polar orthorhombic (Pca21) ZrO2 with C on 1.56% of the anion sites and compensating vacancies on 1.56% of the O sites (unclamped Zr32CO62 supercell, homogeneous polarization inversion that interconverts the polar and nonpolar layers) was studied in DFT-LDA (remark: the same calculation in r2SCAN+rVV10 missed its lab check; real films switch at far lower fields), where its intrinsic switching field from the maximum slope of the energy path, forward equals 9.3 MV/cm and its intrinsic coercive field for backward switching, from the steepest slope of the energy path equals 6.3 MV/cm.

Within DFT (PBEsol), ZrO2 (polar orthorhombic Pca2₁) doped with Er on 6.25% of the cation sublattice and charge-balanced by vacancies on 1.56% of O sites ((001) epitaxial film, biaxial strain of 0%, alloy modelled by one Zr30Er2O63 SQS, spatially uniform switching where the spacer layers turn polar and the polar layers turn into spacers) (remark: the same calculation in r2SCAN+rVV10 missed its lab check; real films switch at far lower fields) is found to have an intrinsic switching field from the maximum slope of the energy path, forward of 7.4 MV/cm and an intrinsic coercive field for backward switching, from the steepest slope of the energy path of 5.6 MV/cm.

wurtzite GaN with Mg on 8.33% of the cation sites and Ti on 8.33% of the cation sites ((0001) film at -2% biaxial strain, one quasi-random Ga40Mg4Ti4N48 cell, uniform polarization reversal through the layered hexagonal structure) was studied in r2SCAN meta-GGA (remark: the same calculation in r2SCAN+rVV10 missed its lab check; real films switch at far lower fields), where its intrinsic switching field from the maximum slope of the energy path, forward equals 44.1 MV/cm and its intrinsic coercive field for backward switching, from the steepest slope of the energy path equals 42.1 MV/cm.

Within r2SCAN meta-GGA, HfO2 (polar orthorhombic Pca2₁) doped with Ho on 6.25% of the cation sublattice and charge-balanced by vacancies on 1.56% of O sites (zero stress, single Hf30Ho2O63 SQS, homogeneous polarization switching via the tetragonal phase) (remark: the same calculation in r2SCAN+rVV10 missed its lab check; the tetragonal structure is distorted; real films switch at far lower fields) is found to have an intrinsic switching field from the maximum slope of the energy path, forward of 16.0 MV/cm and an intrinsic coercive field for backward switching, from the steepest slope of the energy path of 12.6 MV/cm.

Hf0.25Zr0.75O2 (polar orthorhombic Pca2₁) doped with Gd on 6.25% of the cation sublattice and charge-balanced by vacancies on 1.56% of O sites (zero stress, single Zr23Hf7Gd2O63 SQS, homogeneous polarization switching via the tetragonal phase) was studied in DFT (PBEsol) (remark: the same calculation in r2SCAN+rVV10 missed its lab check; real films switch at far lower fields), where its intrinsic switching field from the maximum slope of the energy path, forward equals 8.6 MV/cm and its intrinsic coercive field for backward switching, from the steepest slope of the energy path equals 6.3 MV/cm.

Sc,Cl-codoped polar orthorhombic Hf0.5Zr0.5O2 (Pca2₁) with Sc on 6.25% of cation sites and Cl on 3.12% of anion sites (zero stress, single Hf15Zr15Sc2O62Cl2 SQS, homogeneous polarization switching via the tetragonal phase) was studied in r2SCAN meta-GGA (remark: the same calculation in r2SCAN+rVV10 missed its lab check; the tetragonal structure is distorted; real films switch at far lower fields), where its intrinsic switching field from the maximum slope of the energy path, forward equals 16.4 MV/cm and its intrinsic coercive field for backward switching, from the steepest slope of the energy path equals 12.7 MV/cm.

polar orthorhombic (Pca21) ZrO2 with Sr on 3.12% of the cation sites and Ta on 6.25% of the cation sites (fully relaxed at zero stress, one Zr29Ta2SrO64 special quasirandom structure, uniform switching path that exchanges the polar and spacer layers) was studied in r2SCAN meta-GGA (remark: the same calculation in r2SCAN+rVV10 missed its lab check; real films switch at far lower fields), where its intrinsic switching field from the maximum slope of the energy path, forward equals 8.9 MV/cm and its intrinsic coercive field for backward switching, from the steepest slope of the energy path equals 8.8 MV/cm.

Within r2SCAN+rVV10, polar orthorhombic (Pca21) Hf0.5Zr0.5O2 with N on 3.12% of the anion sites and F on 3.12% of the anion sites (stress-free, one quasi-random Hf16Zr16O60N2F2 cell, uniform polarization reversal through the tetragonal structure) (remark: this method missed its lab check; real films switch at far lower fields) is found to have an intrinsic switching field from the maximum slope of the energy path, forward of 14.7 MV/cm and an intrinsic coercive field for backward switching, from the steepest slope of the energy path of 15.3 MV/cm.

Within r2SCAN meta-GGA, Hf0.5Zr0.5O2 (polar orthorhombic Pca2₁) doped with Ba on 3.12% of the cation sublattice and charge-balanced by vacancies on 1.56% of O sites (Zr16Hf15BaO63 SQS (one configuration), (001) film strained biaxially by +2%, collective polarization reversal, anions crossing the cation planes, Pbcm-mediated) (remark: the same calculation in r2SCAN+rVV10 missed its lab check; real films switch at far lower fields) is found to have an intrinsic switching field from the maximum slope of the energy path, forward of 16.7 MV/cm and an intrinsic coercive field for backward switching, from the steepest slope of the energy path of 16.6 MV/cm.

Within DFT (PBEsol), Ce-doped polar orthorhombic ZrO2 (Pca2₁) with Ce on 6.25% of cation sites ((111) film with εxx = εyy = +1% in the film plane, one Zr30Ce2O64 SQS supercell, all polar units switched together via the tetragonal phase) (remark: the same calculation in r2SCAN+rVV10 missed its lab check; real films switch at far lower fields) is found to have an intrinsic switching field from the maximum slope of the energy path, forward of 7.9 MV/cm and an intrinsic coercive field for backward switching, from the steepest slope of the energy path of 7.7 MV/cm.

Within DFT-LDA, wurtzite-type GaN with zinc substituted on 8.33% and hafnium on 8.33% of the cation sites ((0001) layer under equibiaxial strain of -2%, one Ga40Zn4Hf4N48 special quasi-random cell, domain-wall-free polarity inversion through the h-BN-like layered structure) (remark: the same calculation in r2SCAN+rVV10 missed its lab check; real films switch at far lower fields) is found to have an intrinsic switching field from the maximum slope of the energy path, forward of 45.8 MV/cm and an intrinsic coercive field for backward switching, from the steepest slope of the energy path of 44.1 MV/cm.

wurtzite GaN with Be on 4.17% of the cation sites and Ge on 4.17% of the cation sites (stress-free, one quasi-random Ga44Be2Ge2N48 cell, uniform polarization reversal through the layered hexagonal structure) was studied in DFT-LDA (remark: the same calculation in r2SCAN+rVV10 missed its lab check; real films switch at far lower fields), where its intrinsic switching field from the maximum slope of the energy path, forward equals 38.6 MV/cm and its intrinsic coercive field for backward switching, from the steepest slope of the energy path equals 38.5 MV/cm.

Within DFT (PBEsol), wurtzite-type AlN with lithium substituted on 12.5% and tantalum on 12.5% of the cation sites (zero stress, single Al36Li6Ta6N48 SQS, homogeneous polarization switching via the nonpolar h-BN-like phase) (remark: the same calculation in r2SCAN+rVV10 missed its lab check; real films switch at far lower fields) is found to have an intrinsic switching field from the maximum slope of the energy path, forward of 11.9 MV/cm and an intrinsic coercive field for backward switching, from the steepest slope of the energy path of 17.4 MV/cm.

Within r2SCAN meta-GGA, HfO2 (polar orthorhombic Pca2₁) doped with Gd on 12.5% of the cation sublattice and charge-balanced by vacancies on 3.12% of O sites ((111) epitaxial film, biaxial strain of -2%, alloy modelled by one Hf28Gd4O62 SQS, spatially uniform switching where the spacer layers turn polar and the polar layers turn into spacers) (remark: the same calculation in r2SCAN+rVV10 missed its lab check; includes an atom's hop to another site; real films switch at far lower fields) is found to have an intrinsic switching field from the maximum slope of the energy path, forward of 12.1 MV/cm and an intrinsic coercive field for backward switching, from the steepest slope of the energy path of 3.7 MV/cm.

polar orthorhombic (Pca21) ZrO2 with S on 1.56% of the anion sites (stress-free, Zr32O63S cell, uniform polarization reversal through the tetragonal structure) was studied in DFT (PBEsol) (remark: the same calculation in r2SCAN+rVV10 missed its lab check; probably an upper bound; real films switch at far lower fields), where its intrinsic switching field from the maximum slope of the energy path, forward equals 11.0 MV/cm and its intrinsic coercive field for backward switching, from the steepest slope of the energy path equals 11.0 MV/cm.

o-Hf0.5Zr0.5O2 (Pca2₁, polar) with 3.12% of O sites vacant and uncompensated (Hf16Zr16O62 SQS (one configuration), (111) film strained biaxially by +2%, collective polarization reversal, anions crossing the cation planes, Pbcm-mediated) was studied in DFT-LDA (remark: the same calculation in r2SCAN+rVV10 missed its lab check; real films switch at far lower fields), where its intrinsic switching field from the maximum slope of the energy path, forward equals 15.8 MV/cm and its intrinsic coercive field for backward switching, from the steepest slope of the energy path equals 16.3 MV/cm.